Simulation summary

wurtzite BeO with Zn on 8.33% of the cation sites (stress-free, one quasi-random Be44Zn4O48 cell, single domain) was studied in r2SCAN+rVV10 (remark: not checked against measurements), where its stiffness coefficient C11 equals 421 GPa, its stiffness coefficient C12 equals 133 GPa, its stiffness coefficient C13 equals 100 GPa, its stiffness coefficient C33 equals 453 GPa and its stiffness coefficient C44 equals 130 GPa.
Within r2SCAN+rVV10, NH2 adsorbate on non-crystalline InGaZnO4 with an areal density of 6.9 OH groups per nm² (coverage 0.86 per nm², intact) (remark: one small patch, and a learned potential made the glass; the surface is metastable, as it has a lower form; a bond of the surface opens) is found to have a Bader charge on the adsorbate (net, positive for electron loss) of 0.00 e, an adsorption-induced vacuum level shift of -0.53 eV and an absolute Hirshfeld spin moment of the adsorbate of 0.83 Bohr magnetons.
Within r2SCAN+rVV10, the etch step (*Ge)(*Si)(*SiH)SiF + HF(g) + H2O(g) → (*Ge)(*SiH)SiF2 + *SiH + H2O(g) (HF breaking the Si-Si back bond, with H2O as the proton's relay; Ge in place of one of the site's Si neighbours) on Si(100) 2×1 with both atoms of every dimer bearing one H (1.18 nm² cell) (remark: this method missed its lab check on barriers; a higher saddle may lie on the way; the saddle covers only a later part of the step) is found to have an activation energy from the adsorbed state of 1.16 eV and a transition-state energy relative to the separated reactants of 0.28 eV.
A C atom (bonded to 3 H and C) of intact adsorbed EtCOOH on pristine α-Al2O3(0001) (coverage 0.73 per nm²) was studied in r2SCAN on r2SCAN+rVV10 geometries (remark: at best metastable, as a reacted form is lower), where its C Bader charge (ground state) equals 0.02 e, its C Bader charge (core-hole state, incl. hole charge) equals -1.08 e and its number of electrons gained by the adsorbate on core-hole formation from Bader analysis, which overestimates the charge transfer equals 0.08.
Within transition-state theory on optB88-vdW//r2SCAN+rVV10, the reaction O-H* + TiBr4 → O-TiBr3* + HBr on a-SiO2 with a surface OH coverage of 4.1 per nm² (1.45 nm² cell, gas at 10 Pa) (remark: r2SCAN+rVV10 missed its lab check on sticking probabilities; a higher saddle may lie on the way; a lower path may exist; one patch of a glass that a learned potential made; the adsorbed and transition states count from slightly different forms of the surface; the slab has a lower form) is found to have a log10 of the net rate per site in s⁻¹ at 150 °C, ignoring competing reactions of 2.0, a log10 of the net rate per site in s⁻¹ at 250 °C, ignoring competing reactions of 1.4, a log10 of the net rate per site in s⁻¹ at 350 °C, ignoring competing reactions of 1.0 and a log10 of the net rate per site in s⁻¹ at 450 °C, ignoring competing reactions of 0.8.
Within ωB97M-V/SMD//B3LYP-D4, Si–O bond cleavage in Si(OH)3-OSiH3 (a cluster model of SiO2) by HF in aqueous solution (1 further explicit water, etchant at 1 mol/L, associative path) (remark: this method missed its lab check) is found to have a Gibbs free energy of association of the separated reactants into the reactant complex at 25 °C of 20.1 kJ/mol, a relative Gibbs free energy of TS1 (Si-F bond forming and 2 H transfers, 25 °C, separated reactants set to zero) of 73.0 kJ/mol, a free-energy difference at 25 °C (first intermediate, an adduct, minus separated reactants) of 21.5 kJ/mol, a free energy of the second transition state (2 hydrogen transfers) with respect to the isolated reactants at 25 °C of 65.5 kJ/mol, a ΔG(separated reactants → adduct Int2) at 25 °C of 37.4 kJ/mol and a G_rel of the product complex (25 °C, reference: infinitely separated reactants) of 8.5 kJ/mol.
Within transition-state theory on optB88-vdW//r2SCAN+rVV10, the reaction NH2* + OctPO3H2 → C8H18O3P* + NH3 (OctPO3H2 = octylphosphonic acid) on a-Si3N4 surface bearing 4.3 NH2 groups and 4.3 NH groups per nm² (2.33 nm² cell, gas at 10 Pa) (remark: r2SCAN+rVV10 missed its lab check on sticking probabilities; its edge-sharing tetrahedra may be unusually reactive; one patch of a glass that a learned potential made; other bonds change too; the slab has a lower form; with estimated vibrations) is found to have a log10 of the net rate per site in s⁻¹ at 150 °C, ignoring competing reactions of 4.2, a log10 of the net rate per site in s⁻¹ at 250 °C, ignoring competing reactions of 4.2, a log10 of the net rate per site in s⁻¹ at 350 °C, ignoring competing reactions of 4.2 and a log10 of the net rate per site in s⁻¹ at 450 °C, ignoring competing reactions of 4.1.
Within rev-vdW-DF2, near-surface diffusion of atomic C into the Nb(110) slab (1.6 C atoms/nm², from its most stable site up to 2.15 Å deep to that 2.15 to 4.3 Å deep) is found to have an E_a (overall, without ZPE) of 1.72 eV, a barrier zero-point correction ΔZPE of -0.03 eV and a frequency factor at 300 °C of 8.8e+12 s⁻¹.